Calculated properties

With r2SCAN+rVV10 with HSE06 band edges, we obtain for P-4m2 HgCdTe2(001) [zincblende (100)] on P2/c MgWO4(11-1) a valence band lineup (film measured from the substrate) of 3.68 eV and a conduction band lineup (film measured from the substrate) of -0.699 eV.
With r2SCAN+rVV10 with HSE06 band edges, we obtain for P4/nmm SnO(001)/Fm-3m BaO(100) a valence band lineup (film measured from the substrate) of 0.223 eV and a conduction band lineup (film measured from the substrate) of -2.76 eV.
Calculations on C2/c ZnSiO3(110) on P21/c La2SiO5(100) with r2SCAN+rVV10 with HSE06 band edges yield a valence band lineup (film measured from the substrate) of -0.847 eV and a conduction band lineup (film measured from the substrate) of -1.54 eV.
With r2SCAN+rVV10 with HSE06 band edges, we obtain for P-3m1 ZrSe₂(0001)/I-42d CuGaSe₂(101) a valence band lineup (film measured from the substrate) of -0.325 eV and a conduction band lineup (film measured from the substrate) of -0.843 eV.
With r2SCAN+rVV10 with HSE06 band edges, we obtain for Fm-3m NaBr(100)/P4₂/ncm AuI(001) a valence band lineup (film measured from the substrate) of -1.66 eV and a conduction band lineup (film measured from the substrate) of 1.57 eV.
Calculations on F-43m NbRuSb(100)/P4/nmm BaHCl(001) with r2SCAN+rVV10 with HSE06 band edges yield a valence band lineup (film measured from the substrate) of 2.72 eV and a conduction band lineup (film measured from the substrate) of -0.716 eV.
With r2SCAN+rVV10 with HSE06 band edges, we obtain for P212121 BaGeO3(001) on Fm-3m CsF(100) a valence band lineup (film measured from the substrate) of 1.17 eV and a conduction band lineup (film measured from the substrate) of -0.667 eV.
With r2SCAN+rVV10 with HSE06 band edges, we obtain for Pbca HfO2(010) on Cmcm Ta3N5(110) a valence band lineup (film measured from the substrate) of -2.68 eV and a conduction band lineup (film measured from the substrate) of 1.09 eV.